Computed values

CaMgB14 (space group Imma), (011) surface, ending in CaB2 over 2 B, from the bulk band edges
functional: HSE06
E_vac − E_VBM: 5.19 eV

Heusler ScCu2In (space group Fm-3m), (111) surface, ending in half a plane of Cu over Sc
functional: r²SCAN
E_vac − EF: 3.63 eV